DFT results

atomic hydrogen incorporated interstitially just below the (101̄0)-oriented Ru surface, areal hydrogen concentration 1.4 nm⁻², lowest-energy configuration with the atom 2.15–4.3 Å below the surface by BEEF-vdW on rescaled rev-vdW-DF2 geometries (remark: the same calculation in rev-vdW-DF2 missed its lab check on pure metals) → incorporation energy of H with μ_H = ½ E(H₂) (gas-phase molecule, negative if exothermic) 0.52 eV, ΔE vs. H(ads) 0.90 eV
subsurface interstitial O under the Si-terminated NiSi2(111) surface, 2.0 O atoms/nm², most stable site up to 2.58 Å deep by BEEF-vdW on rescaled rev-vdW-DF2 geometries (remark: the same calculation in rev-vdW-DF2 missed its lab check on pure metals) → E_abs (O reference: H₂O(g) − H₂(g), exothermic if < 0) 0.95 eV, ΔE vs. O(ads) 0.90 eV
F at a subsurface interstitial site of the Al/Sc-terminated Al₃Sc(111) surface, areal fluorine concentration 1.1 nm⁻², lowest-energy configuration with the atom 2.15–4.3 Å below the surface by BEEF-vdW on rescaled rev-vdW-DF2 geometries (remark: the same calculation in rev-vdW-DF2 missed its lab check on pure metals) → absorption energy E_abs of F referenced to HF(g) − 1/2 H₂(g) (negative when exothermic) 0.55 eV, ΔE vs. F(ads) 2.33 eV
atomic oxygen incorporated interstitially just below the (110)-oriented Ta surface, O areal density 1.6 nm⁻², energetically preferred site in the top 2.15 Å of the solid by RPBE on rescaled rev-vdW-DF2 geometries (remark: the same calculation in rev-vdW-DF2 missed its lab check on pure metals) → E_abs (O reference: H₂O(g) − H₂(g), exothermic if < 0) -0.30 eV, ΔE vs. O(ads) 2.07 eV
atomic nitrogen incorporated interstitially just below the (100)-oriented Cu surface, areal nitrogen concentration 1.7 nm⁻², lowest-energy configuration with the atom 2.15–4.3 Å below the surface by RPBE on rescaled rev-vdW-DF2 geometries (remark: the same calculation in rev-vdW-DF2 missed its lab check on pure metals) → solution energy of nitrogen with respect to gaseous NH₃ less 3/2 H₂ (exothermic negative) 3.08 eV, ΔE vs. N(ads) 1.30 eV
atomic hydrogen incorporated interstitially just below the Si-terminated (011) facet of IrSi, axes b < a < c, 1.3 H atoms/nm², most stable site 2.15 to 4.3 Å deep by RPBE on rescaled rev-vdW-DF2 geometries (remark: the same calculation in rev-vdW-DF2 missed its lab check on pure metals) → incorporation energy of H with μ_H = ½ E(H₂) (gas-phase molecule, negative if exothermic) 0.72 eV, ΔE vs. H(ads) 1.03 eV
subsurface interstitial N under the Ir(100) surface, 1.7 N atoms/nm², most stable site 2.15 to 4.3 Å deep by r2SCAN+rVV10 on rescaled rev-vdW-DF2 geometries (remark: the same calculation in rev-vdW-DF2 missed its lab check on pure metals; the real surface reconstructs, unlike this one) → solution energy of nitrogen with respect to gaseous NH₃ less 3/2 H₂ (exothermic negative) 3.81 eV, ΔE vs. N(ads) 3.07 eV
subsurface H interstitial at the Si-terminated C54 TiSi₂(111) surface, axes a < b < c, 1.5 H atoms/nm², most stable site up to 2.15 Å deep by r2SCAN+rVV10 on rescaled rev-vdW-DF2 geometries (remark: the same calculation in rev-vdW-DF2 missed its lab check on pure metals; the clean surface is partly reconstructed) → incorporation energy of H with μ_H = ½ E(H₂) (gas-phase molecule, negative if exothermic) 0.46 eV, ΔE vs. H(ads) 0.78 eV
atomic oxygen incorporated interstitially just below the Si-terminated (111) facet of CoSi₂, areal oxygen concentration 2.0 nm⁻², lowest-energy configuration with the atom 2.58–5.16 Å below the surface by BEEF-vdW on rescaled rev-vdW-DF2 geometries (remark: the same calculation in rev-vdW-DF2 missed its lab check on pure metals; the thin clean slab is slightly more stable with its upper planes slid) → E_abs (O reference: H₂O(g) − H₂(g), exothermic if < 0) 1.28 eV, ΔE vs. O(ads) 1.36 eV
Cl absorbed interstitially just under the Si-terminated (112) surface of MoSi₂ (tetragonal), Cl areal density 1.2 nm⁻², energetically preferred site in the top 2.15 Å of the solid by r2SCAN+rVV10 on rescaled rev-vdW-DF2 geometries (remark: the same calculation in rev-vdW-DF2 missed its lab check on pure metals; a host atom moved far off its site; metastable, as a structure with a displaced host atom lies over 1 eV lower) → absorption energy E_abs of Cl referenced to HCl(g) − 1/2 H₂(g) (negative when exothermic) 7.30 eV, ΔE vs. Cl(ads) 8.90 eV
Cl at a subsurface interstitial site of the Ni/Si-terminated NiSi(111) surface, axes b < a < c, 1.3 Cl atoms/nm², most stable site 2.15 to 4.3 Å deep by BEEF-vdW on rescaled rev-vdW-DF2 geometries (remark: the same calculation in rev-vdW-DF2 missed its lab check on pure metals; a whole plane shifted sideways, so it may depend on the slab's size; metastable, as a structure with a displaced host atom lies over 1 eV lower) → absorption energy E_abs of Cl referenced to HCl(g) − 1/2 H₂(g) (negative when exothermic) 5.43 eV, ΔE vs. Cl(ads) 6.95 eV
subsurface C_i in CuAl₂(001) (θ phase, Al termination), areal carbon concentration 1.4 nm⁻², lowest-energy configuration with the atom 2.15–4.3 Å below the surface by rev-vdW-DF2 (remark: this method missed its lab check on pure metals) → C absorption energy relative to CH₄(g) − 2 H₂(g) (negative if exothermic) 2.47 eV, ΔE vs. C(ads) 0.38 eV
atomic nitrogen incorporated interstitially just below the (111)-oriented Rh surface, N areal density 1.8 nm⁻², energetically preferred site in the top 2.15 Å of the solid by RPBE on rescaled rev-vdW-DF2 geometries (remark: the same calculation in rev-vdW-DF2 missed its lab check on pure metals) → solution energy of nitrogen with respect to gaseous NH₃ less 3/2 H₂ (exothermic negative) 2.06 eV, ΔE vs. N(ads) 1.38 eV
subsurface interstitial H under the Al-terminated Al3Ta(110) surface, 1.4 H atoms/nm², most stable site 2.15 to 4.3 Å deep by BEEF-vdW on rescaled rev-vdW-DF2 geometries (remark: the same calculation in rev-vdW-DF2 missed its lab check on pure metals) → incorporation energy of H with μ_H = ½ E(H₂) (gas-phase molecule, negative if exothermic) 0.67 eV, ΔE vs. H(ads) 0.55 eV
H at a subsurface interstitial site of the Al/Ni-terminated NiAl(110) surface, H areal density 1.4 nm⁻², energetically preferred site in the top 2.15 Å of the solid by BEEF-vdW on rescaled rev-vdW-DF2 geometries (remark: the same calculation in rev-vdW-DF2 missed its lab check on pure metals) → incorporation energy of H with μ_H = ½ E(H₂) (gas-phase molecule, negative if exothermic) 0.80 eV, ΔE vs. H(ads) 0.96 eV
atomic carbon incorporated interstitially just below the Si-terminated (101̄2) facet of TaSi₂, areal carbon concentration 1.0 nm⁻², lowest-energy configuration with the atom 2.15–4.3 Å below the surface by RPBE on rescaled rev-vdW-DF2 geometries (remark: the same calculation in rev-vdW-DF2 missed its lab check on pure metals) → C absorption energy relative to CH₄(g) − 2 H₂(g) (negative if exothermic) 4.50 eV, ΔE vs. C(ads) 2.27 eV